PBEsol run on Mg2Zn2SeTe3 (space group P-4m2) finished: elastic constant C13 = 37.94 GPa, elastic constant C33 = 62.97 GPa, elastic constant C44 = 18.83 GPa, median optical transition energy E_med = 4.730 eV, ν (Hill average) = 0.341, polycrystalline longitudinal sound velocity = 3.807 km/s
PBEsol run on Cd2 Hg1 Mg1 S4 (space group P3m1) finished: elastic constant C13 = 44.06 GPa, elastic constant C33 = 91.97 GPa, elastic constant C44 = 14.64 GPa, ν (Hill average) = 0.372, polycrystalline longitudinal sound velocity = 4.101 km/s, vt (polycrystal) = 1.853 km/s
r2SCAN run on Ge1 Ta2 (space group I4/mmm) finished: elastic constant C13 = 118.6 GPa, elastic constant C33 = 407.9 GPa, elastic constant C44 = 84.45 GPa, ν (Hill average) = 0.287, polycrystalline longitudinal sound velocity = 4.805 km/s, vt (polycrystal) = 2.627 km/s
SOGGA run on Al1 Cu1 Zr2 (space group P4/mmm) finished: elastic constant C13 = 102.6 GPa, elastic constant C33 = 174.6 GPa, elastic constant C44 = 82.42 GPa, ν (Hill average) = 0.301, polycrystalline longitudinal sound velocity = 5.465 km/s, vt (polycrystal) = 2.917 km/s
r2SCAN run on In2 O6 W1 (space group I4̄2m) finished: elastic constant C13 = 114.8 GPa, elastic constant C33 = 251.3 GPa, elastic constant C44 = 45.93 GPa, ν (Hill average) = 0.353, polycrystalline longitudinal sound velocity = 5.530 km/s, vt (polycrystal) = 2.632 km/s
r2SCAN run on K4Na2SbBi (space group P-6m2) finished: elastic constant C13 = 6.18 GPa, elastic constant C33 = 28.38 GPa, elastic constant C44 = 7.97 GPa, ν (Hill average) = 0.224, polycrystalline longitudinal sound velocity = 3.153 km/s, vt (polycrystal) = 1.880 km/s
PBEsol run on Be4 Mg1 Te5 (space group I4̄m2) finished: elastic constant C13 = 38.94 GPa, elastic constant C33 = 91.16 GPa, elastic constant C44 = 31.05 GPa, median optical transition energy E_med = 5.059 eV, ν (Hill average) = 0.273, polycrystalline longitudinal sound velocity = 4.403 km/s
PBEsol run on MnFe8Co3Pd4 (space group P4mm) finished: elastic constant C13 = 184.6 GPa, elastic constant C33 = 272.2 GPa, elastic constant C44 = 117.6 GPa, maximum site-projected spin moment = 2.957 Bohr magnetons, ν (Hill average) = 0.322, polycrystalline longitudinal sound velocity = 5.707 km/s